Simulation summary

* bare Cu(100), surface Cu atom (bonded to 8 Cu, and to C of the adsorbate; 0.1 Å above the adsorbate-free surface's top heavy atom; one of 4 alike) beside intact adsorbed Mo(CO)6, coverage 0.99 per nm²: PBEsol ΔSCF on r2SCAN+rVV10 geometries (remark: its lab check passed, but had no case like this; at best metastable, as a reacted form is lower) core-level Cu 2p3/2 binding energy (from the Fermi level, calibrated to one measured line) 933.10 eV, core-level Cu 2p3/2 binding-energy shift (relative to the substrate's own line) 0.29 eV